r2SCAN+rVV10 gives Pca2₁ HfO2 with 12.5% Dy on cation sites, compensated by vacancies on 3.12% of O sites (0 GPa, Hf28Dy4O62 quasirandom supercell, single configuration, single domain, 1-axis on the long axis, 3-axis on the polarization vector as defined from cubic fluorite) a clamped-ion term e33^(0) of 0.50 C m⁻², an internal-strain part of the piezoelectric stress constant e33 of -1.25 C m⁻² and a clamped-ion elastic stiffness C33 of 433 GPa.

r2SCAN with semicore states gives an O atom (bonded to 1 Ga and 3 Zn at 1.85 to 2.03 Å) in amorphous oxide with a metal composition of In:Ga:Zn = 1:1:4 (quenched, defect-free, sample ID 4) (remark: such values missed their lab check; a learned potential made the glass) a ¹⁷O quadrupolar coupling constant C_Q of -3.28 MHz.